Simulation summary

Formula & Space group & experiment & Theory & Remark & Result \\
\hline
Li2MgSn & Fm-3m & - & r2SCAN & - & V/N 18.4 Å3/atom \\
TiCl3 & C2/m & TiCl3 (phase not stated): formation enthalpy = -172.3 kcal/mol (298 K, reduction equilibria) & r2SCAN+rVV10 & - & formation energy from the elements -1.87 eV atom⁻¹ \\
monoclinic hexavanadium tridecaoxide & C2/m & - & r2SCAN+U & - & maximum on-site magnetic moment 0.80 Bohr magnetons; saturation magnetic polarisation J$_s$ 0.21 T; magnitude of the spin polarization at the Fermi level 100 % \\
hexagonal Ni$_2$MgLuP$_2$ & P6$_3$/mmc & - & r2SCAN & - & formation energy from the elements -0.99 eV atom⁻¹ \\
tetragonal BaO2 & I4/mmm & - & derived from G₀W₀@HSE06 & - & one-shot GW bandgap correction ΔE$_g$ on top of HSE06 1.40 eV \\
SrAs3 & C2/m & - & r2SCAN & - & magnetization M 0.00 μB/atom \\
Tb2CF2 & P-3m1 & - & r2SCAN & 4f moments left out & magnetization M 0.00 μB/atom \\
cubic FeCsO$_2$ & - & - & HSE06 & - & electronic band gap at the HSE06 level 4.98 eV \\